DFT results

* Pd6NiTi2 (space group Fmmm): DFT (r2SCAN) electric field gradient V_zz at Ti 0.55 ×10²¹ V/m², EFG asymmetry (Ti) 0.00, size of the Ti NMR quadrupolar coupling C_Q 3.28 MHz, highest ν_NQR(Ti) 0.702 MHz, electric field gradient V_zz at Ni -4.76 ×10²¹ V/m², EFG asymmetry (Ni) 0.20